DFT results

At the PET-MAD-S 1.6 (machine-learned potential) level, In$_3$GaTe$_4$ (I$\bar{4}$2m) shows a minimum optical phonon frequency ω$_{min}$ at the Γ point (imaginary modes negative) of -32.49 1/cm.
At the MACE-MPA-0 (machine-learned potential) level, a sheet of GaTe (-1.2% biaxial strain in its plane) shows a minimum optical phonon frequency ω$_{min}$ at the Γ point (imaginary modes negative) of 45.03 1/cm.